First-principles data

When gaseous SbF5 (name: antimony pentafluoride) is calculated with ωB97M-V without VV10//ωB97X-D3(BJ), the net dipole moment is 0.01 D. We ran transition-state theory on optB88-vdW//r2SCAN+rVV10 on the reaction Ru(chd)(CO)3 → Ru(chd)(CO)2* + CO* (Ru(chd)(CO)3 = tricarbonyl(1,3-cyclohexadiene)ruthenium) at a full inhibitor layer of (dimethylamino)trimethylsilane (bound by SiMe3(NMe2) → SiC5H14N* + ½ H2; 1.9 per nm²) on clean (0001) surface of ruthenium (surface cell area 1.57 nm², p = 10 Pa) (remark: not checked against measurements; from a constrained structure, not a true saddle; the inhibitors move aside, over an unknown barrier; the rate leaves out the wait in a deeper state, so may be far too fast; the top may be a constrained point on the way into the layer; with estimated vibrations) and found that its common logarithm of the net per-site reaction rate in s⁻¹ at 150 °C, competition from other reactions ignored is 3.4, its common logarithm of the net per-site reaction rate in s⁻¹ at 250 °C, competition from other reactions ignored is 2.4 and its common logarithm of the net per-site reaction rate in s⁻¹ at 350 °C, competition from other reactions ignored is 1.7. When cubic germanium in Fd-3m (shear plane (111), shear direction [11-2], remaining stresses zero) is calculated with RPBE (remark: not checked against measurements), the engineering shear strain at peak shear stress is 28 %. When the gas-phase dissociative ionization e⁻ + SiMe3(iPr) → SiMe3 + iPr⁺ + 2 e⁻ is calculated with ωB97M-V//ωB97X-D3(BJ) (remark: not checked against measurements), the thermochemical onset at 0 K is 10.92 eV. We ran PBE0-D3(BJ) on r2SCAN+rVV10 geometries on the reaction Si-N + CH3OH → Si-OCH3 + H-N of one molecule with one Si-N bond in hydrogenated amorphous silicon carbonitride (a-SiCN:H, 39 at.% H, Si36N22C28H54 cell) (one representative bond, length 1.77 Å, reacting Si center with 1 N and 3 C neighbors, departing N with 3 Si at 113° and 119° relative to the bond) (remark: the glass is a bond-switching model) and found that its calculated band gap Eg at Γ of the pristine host (no molecule present) is 5.49 eV, its calculated Γ-point band gap of the supercell in the pre-reaction complex is 5.54 eV, its calculated gamma-point energy gap of the simulation cell at the TS geometry is 5.47 eV and its calculated Γ-point band gap of the product supercell is 5.49 eV. We ran RPBE//r2SCAN+rVV10 on the reaction Sn (adatom) + Si (top layer) → Sn (top layer) + Si (adatom) (incorporation of an adatom) on clean Si(001)-(2×1) under +3.0% biaxial strain (surface supercell of 2.51 nm²) (remark: not checked against measurements; includes a rearrangement of the surface) and found that its ΔE_inc (negative if favourable) is 0.20 eV. When the reaction Rh(Me-amd)(CO)* → Rh(CO)* + Me-amd* on Si-terminated MnP-type RhSi(011) (axes b < a < c) (Me-amd: N,N'-dimethylacetamidinate) is calculated with RPBE//rev-vdW-DF2, the forward barrier Ea,fwd, referenced to the adsorbed reactant is 0.39 eV. When the band of the Si-C stretch of CH3 bonded to Si (mixed with the motion of the slab's own bonds; 9 modes per cell) on Si(111)–CH3 at 100% coverage of the Si atop sites (simulation cell of 1.2 nm²) is calculated with PBEsol, the intensity-weighted harmonic frequency ΣI_iω_i/ΣI_i is 671 cm-1. We ran r2SCAN+rVV10 on monoclinic Hf0.5Zr0.5O2 (P21/c) alloyed with C at 3.12% of the metal sites (zero pressure, one Zr16Hf15CO64 SQS) and found that its O effective coordination number is 3.3 and its average bond length lav of O is 2.091 Å. We ran ωB97M-V//ωB97X-D3(BJ) on gaseous In(NMe3) (name: (trimethylamine)indium) and found that its spin multiplicity of the lowest electronic state is 2. When interstitial O at the asymmetric 61.9° grain boundary (1 -5 5)/(-7 -1 1) (Σ17) in bcc Mo (site ranked 38 of 60 from the most stable by a learned potential, 0.71 solute atoms per nm²) is calculated with r2SCAN (remark: may depend on the cell's size), the nearest-neighbor O-Mo distance (shortest) is 2.00 Å, the Bader charge on the oxygen solute is -1.29 e and the oxygen solute atomic volume from Voronoi tessellation is 9.9 Å^3. When the gas-phase silylation WH2Cp2 + SiH4 → WH2(SiH3)Cp + CpH is calculated with ωB97X-D3(BJ), the entropy of the singlet transition state for step 2 of 2 relative to the separated reactants at 298 K and 1 bar is -136.9 J/(mol K) and the ΔZPVE (TS minus isolated reactants, singlet PES, step 2 of 2) is 1.9 kJ mol⁻¹.